Crystal & System & Functional & Remark & Initial-state Y 3d binding-energy shift from the perfect crystal (one atom 1.7 Å from the defect's centre) [eV] & Initial-state Y 3d binding-energy shift from the perfect crystal (one atom 2.6 Å from the defect's centre) [eV] & Initial-state Y 3d binding-energy shift from the perfect crystal (one atom 2.8 Å from the defect's centre) [eV] & Initial-state Y 3d binding-energy shift from the perfect crystal (one atom 3.2 Å from the defect's centre) [eV] & Initial-state Y 3d binding-energy shift from the perfect crystal (one atom 3.4 Å from the defect's centre, the lower in value of 2 sorts there) [eV] & Initial-state Y 3d binding-energy shift from the perfect crystal (one atom 3.4 Å from the defect's centre, the higher in value of 2 sorts there) [eV] \\
\hline
cubic yttrium oxide & complex of a F-on-O substitution and a F-on-O substitution, charge 0 & r²SCAN & such values missed their lab check, which had only other elements & 0.38 & 0.18 & 0.33 & 0.03 & 0.14 & 0.23 \\